Simulation summary

| Compound | Case | Functional | Remark | Result |
|---|---|---|---|---|
| *W(OH) → *WO + *H over W(110) | - | harmonic transition-state theory on RPBE//rev-vdW-DF2 | - | log₁₀ of the forward rate constant kf (s⁻¹) at 200 °C 0.9; log₁₀ of the forward rate constant kf (s⁻¹) at 300 °C 2.8; log₁₀ of the forward rate constant kf (s⁻¹) at 400 °C 4.2; log10 of the reverse rate coefficient in s⁻¹ per surface site at 300 °C, for unit coverages of the reacting species 0.2 |
| *CHC(C)OH → *CHC(C)O + *H over Rh(211) | - | harmonic transition-state theory on optB88-vdW//rev-vdW-DF2 | the same calculation in rev-vdW-DF2 missed its lab check on barriers | log₁₀ of the forward rate constant kf (s⁻¹) at 200 °C 6.1; log₁₀ of the forward rate constant kf (s⁻¹) at 300 °C 7.3; log₁₀ of the forward rate constant kf (s⁻¹) at 400 °C 8.1; log10 of the reverse rate coefficient in s⁻¹ per surface site at 300 °C, for unit coverages of the reacting species 7.0 |
| the reaction CH4* → CH3* + H* on Hf/N-terminated HfN(100) | - | harmonic transition-state theory on rev-vdW-DF2 | this method missed its lab check on barriers; the program warned about an electronic state | log₁₀ of the forward rate constant kf (s⁻¹) at 200 °C -0.7; log₁₀ of the forward rate constant kf (s⁻¹) at 300 °C 1.4; log₁₀ of the forward rate constant kf (s⁻¹) at 400 °C 3.0; log10 of the reverse rate coefficient in s⁻¹ per surface site at 300 °C, for unit coverages of the reacting species -0.9 |
| cyclo[C(CH2CH3)(O)CHCHCHCH]* → EtCp* + O* on Ni(111) | - | harmonic transition-state theory on RPBE//rev-vdW-DF2 | - | log₁₀ of the forward rate constant kf (s⁻¹) at 200 °C 8.9; log₁₀ of the forward rate constant kf (s⁻¹) at 300 °C 9.7; log₁₀ of the forward rate constant kf (s⁻¹) at 400 °C 10.2; log10 of the reverse rate coefficient in s⁻¹ per surface site at 300 °C, for unit coverages of the reacting species 0.3 |
| MoSi2(10-11) surface reaction CH3C(CH)(CH3)N* → CH3C(CH)CH3* + N* (hexagonal crystal structure, Si-terminated slab) | - | harmonic transition-state theory on rev-vdW-DF2 | this method missed its lab check on barriers | log₁₀ of the forward rate constant kf (s⁻¹) at 200 °C 4.7; log₁₀ of the forward rate constant kf (s⁻¹) at 300 °C 6.3; log₁₀ of the forward rate constant kf (s⁻¹) at 400 °C 7.4; log10 of the reverse rate coefficient in s⁻¹ per surface site at 300 °C, for unit coverages of the reacting species 8.6 |
| elementary step cyclo[CCHCHCHCH]* → cyclo[CCCHCHCH]* + H* on the Mo(110) surface | - | harmonic transition-state theory on optB88-vdW//rev-vdW-DF2 | the same calculation in rev-vdW-DF2 missed its lab check on barriers | log₁₀ of the forward rate constant kf (s⁻¹) at 200 °C 7.9; log₁₀ of the forward rate constant kf (s⁻¹) at 300 °C 8.8; log₁₀ of the forward rate constant kf (s⁻¹) at 400 °C 9.5; log10 of the reverse rate coefficient in s⁻¹ per surface site at 300 °C, for unit coverages of the reacting species 3.7 |
| reaction Ru(chd)* → Ru* + chd* on Ru/Si-terminated CsCl-type RuSi(110) | chd: 1,3-cyclohexadiene | harmonic transition-state theory on rev-vdW-DF2 | this method missed its lab check on barriers; only an estimate, as no saddle converged | log₁₀ of the forward rate constant kf (s⁻¹) at 200 °C -8.1; log₁₀ of the forward rate constant kf (s⁻¹) at 300 °C -4.5; log₁₀ of the forward rate constant kf (s⁻¹) at 400 °C -2.0; log10 of the reverse rate coefficient in s⁻¹ per surface site at 300 °C, for unit coverages of the reacting species 5.1 |
| *CH2CCH → *CH2CC + *H over Ir(211) | - | harmonic transition-state theory on optB88-vdW//rev-vdW-DF2 | the same calculation in rev-vdW-DF2 missed its lab check on barriers | log₁₀ of the forward rate constant kf (s⁻¹) at 200 °C 8.9; log₁₀ of the forward rate constant kf (s⁻¹) at 300 °C 9.7; log₁₀ of the forward rate constant kf (s⁻¹) at 400 °C 10.3; log10 of the reverse rate coefficient in s⁻¹ per surface site at 300 °C, for unit coverages of the reacting species 5.4 |
| dissociation of adsorbed CH3CH(CH3)NH2 into adsorbed CH3CH(CH3)NH and H on the Al/Ni-terminated NiAl(110) surface | - | harmonic transition-state theory on optB88-vdW//rev-vdW-DF2 | the same calculation in rev-vdW-DF2 missed its lab check on barriers | log₁₀ of the forward rate constant kf (s⁻¹) at 200 °C 3.9; log₁₀ of the forward rate constant kf (s⁻¹) at 300 °C 5.5; log₁₀ of the forward rate constant kf (s⁻¹) at 400 °C 6.6; log10 of the reverse rate coefficient in s⁻¹ per surface site at 300 °C, for unit coverages of the reacting species 5.9; log10 of the reactive sticking probability at 300 °C -1.5 |
| CCCC(ads) → 2 C2(ads) on Ru(0001) | - | harmonic transition-state theory on optB88-vdW//rev-vdW-DF2 | the same calculation in rev-vdW-DF2 missed its lab check on barriers; the barrier may be too low, as DFT didn't follow the whole path | log₁₀ of the forward rate constant kf (s⁻¹) at 200 °C -0.7; log₁₀ of the forward rate constant kf (s⁻¹) at 300 °C 1.6; log₁₀ of the forward rate constant kf (s⁻¹) at 400 °C 3.3; log10 of the reverse rate coefficient in s⁻¹ per surface site at 300 °C, for unit coverages of the reacting species 0.4 |
| the reaction CH3* → CH2* + H* on Si-terminated Mo3Si(110) | - | harmonic transition-state theory on rev-vdW-DF2 | this method missed its lab check on barriers | log₁₀ of the forward rate constant kf (s⁻¹) at 200 °C 3.8; log₁₀ of the forward rate constant kf (s⁻¹) at 300 °C 5.2; log₁₀ of the forward rate constant kf (s⁻¹) at 400 °C 6.2; log10 of the reverse rate coefficient in s⁻¹ per surface site at 300 °C, for unit coverages of the reacting species 11.3 |
| SiFI3* → SiFI2* + I* on the Si-terminated TaSi2(10-12) surface | - | harmonic transition-state theory on optB88-vdW//rev-vdW-DF2 | the same calculation in rev-vdW-DF2 missed its lab check on barriers | log₁₀ of the forward rate constant kf (s⁻¹) at 200 °C 10.9; log₁₀ of the forward rate constant kf (s⁻¹) at 300 °C 11.2; log₁₀ of the forward rate constant kf (s⁻¹) at 400 °C 11.4; log10 of the reactive sticking probability at 300 °C -0.2 |